r²SCAN+rVV10 gives the band of the rock of CH3 bonded to Si (mixed with the motion of the slab's own bonds; the higher in wavenumber of 2 such; 10 modes per cell) on amorphous SiO2 with 4.1 Si-CH3 per nm² (1.5 nm² cell) (remark: such values missed their lab check in r2SCAN+rVV10; one small patch, and a learned potential made the glass; less sure, as it couples to atoms that were held) a harmonic vibrational frequency of the band's lowest mode of 794 cm⁻¹, a position of the band's highest-lying mode in the harmonic approximation of 867 cm⁻¹, a harmonic frequency (E ⊥ surface) of 841 cm⁻¹ and a harmonic wavenumber for an electric field parallel to the surface of 813 cm⁻¹.